Computed values

crystal & system & method & remark & relative enthalpy at 298 K (vs. separated reactants) [kJ mol⁻¹] \\
\hline
the reactant complex of the gas-phase reaction Si(CH3)2(N(CH3)2)2 + HOSiH2OSiH2OH → Si(CH3)2(N(CH3)2)(OSiH2OSiH2OH) + HN(CH3)2 & singlet; path: proton relay through the neighboring OH; second reactant: a molecular model of a pair of neighbouring silanols; surface modeled: silica & PW6B95-D3(BJ)//ωB97X-D3(BJ) & not checked against measurements & -52.6 \\
intermediate species in the vapor-phase ligand exchange of TiCl$_4$ with AlH$_3$ producing TiHCl$_3$ and AlH$_2$Cl & on the singlet surface, new bonds made with the old ones still present & PBE0-D3(BJ)//ωB97X-D3(BJ) & not checked against measurements & -80.9 \\
the reactant complex of the gas-phase ligand exchange TaI5 + AlH(CH3)2 → TaHI4 + Al(CH3)2I & singlet & PW6B95-D3(BJ)//ωB97X-D3(BJ) & not checked against measurements & -38.9 \\
reactant complex of the gas-phase reaction Al(CH3CH(CH3)O)(CH3)2 + SiF(OH)(OSiH3)2 → Al(OSiF(OSiH3)2)(CH3)2 + CH3CH(CH3)OH & singlet; second reactant: a molecular model of a silanol beside a fluoride; surface modeled: silica & r²SCAN-D4//ωB97X-D3(BJ) & not checked against measurements & -94.4 \\